Simulation summary

With r2SCAN, we obtain for Sc<sub>3</sub>MgRh<sub>2</sub> (P4/mmm, No. 123) a permittivity at 633 nm (ε1) of -4.0 and a permittivity at 633 nm (ε2) of 13.
Calculations on Ca<sub>2</sub>Zn<sub>15</sub>Al<sub>2</sub> (R-3m, No. 166) with r2SCAN yield a permittivity at 633 nm (ε1) of -7.4 and a permittivity at 633 nm (ε2) of 42.
Calculations on CaPd3Pt2 (P6/mmm) with r2SCAN yield a permittivity at 633 nm (ε1) of -10 and a permittivity at 633 nm (ε2) of 20.
With r2SCAN+U, we obtain for Ba3Fe2AlO9 (P-3m1) a permittivity at 633 nm (ε1) of 1.7 and a permittivity at 633 nm (ε2) of 3.4.
Calculations on SrCa<sub>2</sub>Ga<sub>2</sub>Al<sub>2</sub> (R-3m, No. 166) with r2SCAN yield a permittivity at 633 nm (ε1) of 12 and a permittivity at 633 nm (ε2) of 39.
With r2SCAN, we obtain for Mg4Pd15Bi (P4/mmm) a permittivity at 633 nm (ε1) of -6.1 and a permittivity at 633 nm (ε2) of 23.
Calculations on Y<sub>8</sub>P<sub>4</sub>Se<sub>3</sub> (C2/m, No. 12) with r2SCAN yield a permittivity at 633 nm (ε1) of 0.95 and a permittivity at 633 nm (ε2) of 3.9.
With r2SCAN, we obtain for Sc<sub>5</sub>PdAg<sub>4</sub> (P4/mmm, No. 123) a permittivity at 633 nm (ε1) of -2.7 and a permittivity at 633 nm (ε2) of 6.3.